Simulation summary

* MgHf2Ni9 (P4/mmm, #123), +0.8% biaxial strain in the (001) plane: BEEF-vdW calculated band gap 0.0 eV
* NbMo6 (R-3m), +2.4% biaxial strain in the (0001) plane: r2SCAN meta-GGA lattice constant a 4.594 Å, lattice constant c 18.82 Å, density 9.683 g/cm³, mean distance to the nearest neighbour 2.664 Å, shortest distance from Nb to its first shell of neighbours 2.712 Å, longest distance from Nb to its first shell of neighbours 2.807 Å